First-principles data

| Formula | Space group | Case | Functional | Remark | Result |
|---|---|---|---|---|---|
| Al1 N1 | - | V_N defect, charge 0, spin 1/2, about Cs symmetry, nucleus: N with 4 Al at 1.88 to 1.89 Å, 3.74 Å from the atom with the most spin, mean of 2 alike | DD-PBE0 on HSE06 geometries | - | a_iso(¹⁴N) 13.2 MHz; ¹⁴N dipolar HFCC A_dip (A∥ = A_iso + 2A_dip) 1.54 MHz; ¹⁴N nuclear quadrupole coupling constant -0.16 MHz; atomic spin population (Voronoi partitioning) 0.033 electrons |
| sinoite (Si₂N₂O) | - | (V_O + V_O) complex, charge +1, spin 1/2, about Cs symmetry, nucleus: N with 3 Si at 1.69 to 1.75 Å, 1.69 Å from the atom with the most spin, mean of 2 alike | r²SCAN on HSE06 geometries | this charge is never the stable one; in a test radical the isotropic part was over 25% off the all-electron value | a_iso(¹⁴N) 13.6 MHz; ¹⁴N dipolar HFCC A_dip (A∥ = A_iso + 2A_dip) 3.00 MHz |
| Ga1 N1 | - | (Hᵢ + Fe_Ga) complex, charge +1, spin 5/2, about C3v symmetry, nucleus: N with 1 Fe at 1.91 Å and 3 Ga at 1.95 to 1.99 Å, 1.91 Å from the atom with the most spin, mean of 3 alike | HSE06 | - | a_iso(¹⁴N) 4.04 MHz; ¹⁴N dipolar HFCC A_dip (A∥ = A_iso + 2A_dip) 0.80 MHz; ¹⁴N nuclear quadrupole coupling constant -0.87 MHz; quadrupolar asymmetry parameter ηQ 0.75; atomic spin population (Voronoi partitioning) 0.199 electrons; s-orbital spin population in the atom's PAW sphere 0.008 electrons |
| β-Si3N4 | P63/m | vacancy of N next to a vacancy of Si, charge 0, spin 1/2, on the N site with 3 Si at a mean 1.73 Å, about Cs symmetry, nucleus: N with 2 Si at 1.62 to 1.63 Å, 3.06 Å from the atom with the most spin, mean of 2 alike | DD-PBE0 on HSE06 geometries | - | a_iso(¹⁴N) 7.58 MHz; ¹⁴N dipolar HFCC A_dip (A∥ = A_iso + 2A_dip) 2.86 MHz; ¹⁴N nuclear quadrupole coupling constant -0.83 MHz; atomic spin population (Voronoi partitioning) 0.054 electrons |
| alpha-quartz SiO2 | P3221 | N on O's site, charge 0, spin 1/2, about C1 symmetry, nucleus: N with 2 Si at 1.70 to 1.71 Å, part of the defect and with the most spin | DD-PBE0 on HSE06 geometries | - | a_iso(¹⁴N) 26.7 MHz; ¹⁴N dipolar HFCC A_dip (A∥ = A_iso + 2A_dip) 40.4 MHz; ¹⁴N nuclear quadrupole coupling constant 5.96 MHz; atomic spin population (Voronoi partitioning) 0.901 electrons |
| monoclinic HfO₂ | P2₁/c, monoclinic | (N_O + N_O) complex, charge +1, spin 1/2, on the O site with 3 Hf at a mean 2.08 Å and the O site with 3 Hf at a mean 2.08 Å, about C1 symmetry, nucleus: N with 1 N at 1.36 Å and 2 Hf at 2.10 to 2.19 Å, part of the defect and with the most spin | PBEsol on HSE06 geometries | - | a_iso(¹⁴N) 15.3 MHz; ¹⁴N dipolar HFCC A_dip (A∥ = A_iso + 2A_dip) 26.4 MHz; ¹⁴N nuclear quadrupole coupling constant -4.21 MHz; atomic spin population (Voronoi partitioning) 0.537 electrons |
| InGaZnO4 | P2/m | N on O's site next to N on O's site, Ga and Zn ordered in rows, charge +3, spin 1/2, on the O site with 2 Ga and 2 Zn at a mean 1.99 Å and the O site with 1 Ga and 3 In at a mean 2.15 Å, about Cs symmetry, nucleus: N with 1 N at 1.18 Å and 1 In at 2.35 Å, part of the defect and with the most spin | DD-PBE0 on HSE06 geometries | - | a_iso(¹⁴N) 10.4 MHz; ¹⁴N dipolar HFCC A_dip (A∥ = A_iso + 2A_dip) 27.5 MHz; ¹⁴N nuclear quadrupole coupling constant 5.01 MHz; atomic spin population (Voronoi partitioning) 0.505 electrons |
| alpha-Al₂O₃ | - | (N_O + N_O) complex, charge -1, spin 1/2, about C1 symmetry, nucleus: N with 4 Al at 1.84 to 1.99 Å, part of the defect, 2.61 Å from the atom with the most spin | HSE06 | - | a_iso(¹⁴N) 18.6 MHz; ¹⁴N dipolar HFCC A_dip (A∥ = A_iso + 2A_dip) 13.2 MHz; ¹⁴N nuclear quadrupole coupling constant 2.27 MHz; quadrupolar asymmetry parameter ηQ 0.31; atomic spin population (Voronoi partitioning) 0.254 electrons; s-orbital spin population in the atom's PAW sphere 0.010 electrons |
| B1 N1 | F4̄3m, cubic | V_B defect, charge -2, spin 1/2, about C3v symmetry, nucleus: N with 3 B at 1.52 Å, with the most spin | HSE06 | - | a_iso(¹⁴N) 58.4 MHz; ¹⁴N dipolar HFCC A_dip (A∥ = A_iso + 2A_dip) 36.1 MHz; ¹⁴N nuclear quadrupole coupling constant 2.64 MHz; quadrupolar asymmetry parameter ηQ 0.00; atomic spin population (Voronoi partitioning) 0.676 electrons; s-orbital spin population in the atom's PAW sphere 0.029 electrons |